First-principles data

Compound & Space group & System & Theory & Result & experiment \\
\hline
scheelite LuVO$_{4}$ & - & - & DFT-r2SCAN & cell length a 4.983 Å; c lattice constant 11.01 Å; density 7.047 g cm⁻³; avg. NN distance r$_{NN}$ 1.825 Å; shortest Lu–X distance (X in the first shell) 2.306 Å; longest Lu bond length in the first coordination shell 2.341 Å & LuVO4 (zircon-type, I41/amd): density 6.266 g/cm³ (single crystal, 296 K, X-ray density, single-crystal X-ray diffraction) \\
C$_{4}$H$_{9}$NO$_{2}$Se & No. 2 & ε_[010] = +1%, uniaxial & r2SCAN+D3(BJ) & cell length a 5.181 Å; b-axis lattice constant 5.518 Å; c lattice constant 11.43 Å; density 2.001 g cm⁻³; avg. NN distance r$_{NN}$ 1.152 Å; shortest Se–X distance (X in the first shell) 1.468 Å & - \\